DFT results

trigonal Sn₄S₅Te₃ (space group P3m1) by r2SCAN+D3(BJ) -> density of electronic states g(E) within roughly 0.4 eV on either side of the Fermi level 0.242 states/eV per atom
tetragonal palladium gold germanide (Pd₁₂AuGe₃) (space group P4/mmm) by DFT-r2SCAN -> density of electronic states g(E) within roughly 0.4 eV on either side of the Fermi level 0.756 states/eV per atom
tetragonal Ti₂Rh₂Co₂ZnAl (space group P4mm) by DFT-PBEsol -> density of electronic states g(E) within roughly 0.4 eV on either side of the Fermi level 0.472 states/eV per atom, spin polarization P close to the Fermi level 14.94 %, max. atomic spin moment m_s 0.491 Bohr magnetons, E − E(P4̄m2 ordering) -21.72 meV/atom
trigonal Sb₃Ga₃N₅As (space group P3m1), under 3 GPa pressure by r2SCAN+D4 -> density of electronic states g(E) within roughly 0.4 eV on either side of the Fermi level 0.214 states/eV per atom
orthorhombic CrHfCN (space group Fdd2) by DFT-PBEsol (remark: doubtful: it relaxed to a cell whose proportions differ from the given one's by over 8%) -> density of electronic states g(E) within roughly 0.4 eV on either side of the Fermi level 0.474 states/eV per atom, spin polarization P close to the Fermi level 44.77 %, max. atomic spin moment m_s 2.030 Bohr magnetons, E − E(I4̄m2 ordering) -4.180 meV/atom
orthorhombic Fe₆Co₂Pt₃Ni intermetallic (space group Amm2) by DFT-PBEsol -> density of electronic states g(E) within roughly 0.4 eV on either side of the Fermi level 1.044 states/eV per atom, spin polarization P close to the Fermi level -26.52 %, max. atomic spin moment m_s 2.716 Bohr magnetons
monoclinic lithium gallium manganese selenide (Li₂GaMnSe₄) (space group P2/m), antiferromagnetic order between adjacent (001) planes by DFT-r2SCAN -> density of electronic states g(E) within roughly 0.4 eV on either side of the Fermi level 0.226 states/eV per atom, max. atomic spin moment m_s 3.878 Bohr magnetons
orthorhombic titanium molybdenum germanide (TiMoGe) (space group Pnma) by TASK -> density of electronic states g(E) within roughly 0.4 eV on either side of the Fermi level 0.464 states/eV per atom
hexagonal tantalum tungsten titanium selenide (Ta₂WTiSe₈) (space group P6̄m2) by r2SCAN+rVV10 -> density of electronic states g(E) within roughly 0.4 eV on either side of the Fermi level 0.429 states/eV per atom
orthorhombic tungsten molybdenum carbide (WMoC) (space group Pca2₁), +0.8% strain applied along the [001] axis by DFT-PBEsol -> density of electronic states g(E) within roughly 0.4 eV on either side of the Fermi level 0.517 states/eV per atom, strain energy 0.868 meV/atom, uniaxial tensile stress (negative in compression) 3.261 GPa
cubic rhenium tungsten oxide (ReW₃O₁₂) (space group Im3̄m) by DFT-PBEsol (remark: doubtful) -> density of electronic states g(E) within roughly 0.4 eV on either side of the Fermi level 0.127 states/eV per atom
orthorhombic niobium hafnium oxide (Nb₃HfO₈) (space group Pmmm) by DFT (LDA) -> density of electronic states g(E) within roughly 0.4 eV on either side of the Fermi level 0.464 states/eV per atom
monoclinic lanthanum zirconium silicide (LaZr₇Si₈) (space group Cm) by DFT-PBEsol -> density of electronic states g(E) within roughly 0.4 eV on either side of the Fermi level 0.385 states/eV per atom
Ta4FeP (space group P4/mcc), +2.4% biaxial strain in the (001) plane by vdW-DF-cx -> density of electronic states g(E) within roughly 0.4 eV on either side of the Fermi level 0.887 states/eV per atom
In5AlN3As3 (space group P3m1) by MS-B86bl -> density of electronic states g(E) within roughly 0.4 eV on either side of the Fermi level 0.088 states/eV per atom
trigonal scandium uranium cobalt germanide (Sc₃UCo₆Ge₂) (space group P3m1), +2% biaxial strain parallel to (0001) by HISS -> density of electronic states g(E) within roughly 0.4 eV on either side of the Fermi level 0.444 states/eV per atom, strain energy 5.376 meV/atom, average in-plane stress (tensile positive) 4.200 GPa
Mo2IrNiSi2 (space group F-43m), at 4 GPa by DFT-PBEsol -> density of electronic states g(E) within roughly 0.4 eV on either side of the Fermi level 0.928 states/eV per atom
orthorhombic cobalt ruthenium aluminum germanide (Co₃Ru₃Al₅Ge) (space group Cmm2) by OFR2 -> density of electronic states g(E) within roughly 0.4 eV on either side of the Fermi level 0.497 states/eV per atom
trigonal Hf₃SnSe₇Te (space group P3m1) by DFT-HSE06 (remark: doubtful: the average over energy may be far from the value at the Fermi level itself, and can even change the other way) -> density of electronic states g(E) within roughly 0.4 eV on either side of the Fermi level 0.094 states/eV per atom
rhombohedral francium chromium fluoride (FrCrF₆) (space group R3̄m), spin polarization neglected by DFT-r2SCAN (remark: doubtful: the average over energy may be far from the value at the Fermi level itself, and can even change the other way) -> density of electronic states g(E) within roughly 0.4 eV on either side of the Fermi level 1.032 states/eV per atom
tetragonal Ca₂NiO₃F (space group P4/nmm) by r2SCAN+rVV10 -> density of electronic states g(E) within roughly 0.4 eV on either side of the Fermi level 0.165 states/eV per atom, spin polarization P close to the Fermi level 65.12 %, max. atomic spin moment m_s 0.831 Bohr magnetons
trigonal W₃ZrS₇Te (space group P3m1), +0.8% biaxial strain parallel to (0001) by HSE06+D3(BJ) -> density of electronic states g(E) within roughly 0.4 eV on either side of the Fermi level 0.112 states/eV per atom
tetragonal Ba₄Ag₈SnBiAs₆ (space group I4̄2m) by GAM -> density of electronic states g(E) within roughly 0.4 eV on either side of the Fermi level 0.352 states/eV per atom
orthorhombic NiPd₃Au₃Al intermetallic (space group Ama2) by DFT-PBEsol (remark: doubtful) -> density of electronic states g(E) within roughly 0.4 eV on either side of the Fermi level 0.488 states/eV per atom
TaPd9Ga2 (space group I4/mmm), I4/mmm order with 67% unlike pairs by DFT-r2SCAN -> density of electronic states g(E) within roughly 0.4 eV on either side of the Fermi level 0.426 states/eV per atom, E − E(P4/mmm ordering) 23.36 meV/atom
Zr5CrN6 (space group C2/m) by DFT-r2SCAN (remark: not the ground state) -> density of electronic states g(E) within roughly 0.4 eV on either side of the Fermi level 0.323 states/eV per atom, spin polarization P close to the Fermi level 8.74 %, max. atomic spin moment m_s 2.616 Bohr magnetons
rhombohedral ScInSeTe₂ (space group R3̄m), R3̄m configuration, 0% heteroatomic pairs by rev-vdW-DF2 -> density of electronic states g(E) within roughly 0.4 eV on either side of the Fermi level 0.268 states/eV per atom
hexagonal tantalum chromium aluminum carbide (Ta₂Cr₂AlC₃) (space group P6₃/mmc) by EV93 -> density of electronic states g(E) within roughly 0.4 eV on either side of the Fermi level 0.362 states/eV per atom, spin polarization P close to the Fermi level 10.67 %, max. atomic spin moment m_s 1.451 Bohr magnetons
monoclinic TaMo₃Se₆Te₂ (space group Cm), +1% strain applied along the [100] axis by r2SCAN+D3(BJ) -> density of electronic states g(E) within roughly 0.4 eV on either side of the Fermi level 0.372 states/eV per atom, strain energy 0.291 meV/atom, uniaxial tensile stress (negative in compression) 0.420 GPa
MgPd2Zn (space group Fm-3m) by r2SCAN+SOC (remark: doubtful: the k-mesh, or the interpolation on it, may be too coarse) -> density of electronic states g(E) within roughly 0.4 eV on either side of the Fermi level 0.326 states/eV per atom
In7N3As3Sb (space group Imm2) by SG4 -> density of electronic states g(E) within roughly 0.4 eV on either side of the Fermi level 0.162 states/eV per atom
rhombohedral vanadium platinum sulfide (VPt₂S₆) (space group R3̄), spin polarization neglected by DFT-r2SCAN -> density of electronic states g(E) within roughly 0.4 eV on either side of the Fermi level 0.761 states/eV per atom